DFT results

low-density amorphous InGaZnO₄ (5.53 g/cm³), In atom (with a share of the trapped electrons; neighbours O at 2.07 and 2.21 Å; nearest metal Ga at 2.78 Å; 3.59 Å from the defect) at interstitial H (charge -1; as a hydroxyl; nearest metals In at 2.6 Å, Ga at 2.6 Å, Ga at 3.1 Å, In at 3.3 Å and Ga at 3.4 Å) by r2SCAN ΔSCF (remark: not checked against measurements; a learned potential made the glass; metals trap two of the electrons, and in HSE06 such forms are almost never as stable as charge +1; without the cell's charged background, about 0.2 eV higher per unit of positive charge) => In 3d XPS binding energy shift vs. the mean over In atoms in the defect-free film 0.01 eV